DFT results

Calculations on Ta$_3$Se (P4/nmm) with r2SCAN, from the optical spectrum yield a Drude plasma energy ħω_p of 3.98 eV.
With r2SCAN, from the optical spectrum, we obtain for Ti$_5$ON$_4$ (Immm) a Drude plasma energy ħω_p of 7.23 eV.
With r2SCAN+rVV10, from the optical spectrum, we obtain for Sc2AlSi2 (P4/mbm) a Drude plasma energy ħω_p of 3.38 eV.
With r2SCAN, from the optical spectrum, we obtain for CoTi$_4$Se$_8$ (C2/m) (wavelength: 633, thickness: 10) a Drude plasma energy ħω_p of 1.92 eV.
Calculations on Y$_2$AsO (R-3m) with r2SCAN, from the optical spectrum yield a Drude plasma energy ħω_p of 4.20 eV.
Calculations on Hf2CuGa3 (Cm) with r2SCAN, from the optical spectrum yield a Drude plasma energy ħω_p of 3.71 eV.
With r2SCAN+rVV10, from the optical spectrum, we obtain for TiS (P63/mmc) a Drude plasma energy ħω_p of 3.38 eV.
With r2SCAN, from the optical spectrum, we obtain for HfSb$_2$ (hafnium diantimonide) (P4/nmm) a Drude plasma energy ħω_p of 4.42 eV.
With r2SCAN, from the optical spectrum, we obtain for Sr$_2$InGe (P2$_1$/m) a Drude plasma energy ħω_p of 2.03 eV.
Calculations on Ir$_5$Sn$_7$ (P-4n2) (wavelength: 633, thickness: 10) with r2SCAN, from the optical spectrum yield a Drude plasma energy ħω_p of 2.58 eV.
Calculations on Ti$_2$CS MAX phase with r2SCAN, from the optical spectrum yield a Drude plasma energy ħω_p of 2.73 eV.
Calculations on Zr$_3$TaN$_2$ (P4/nmm) with r2SCAN, from the optical spectrum yield a Drude plasma energy ħω_p of 4.35 eV.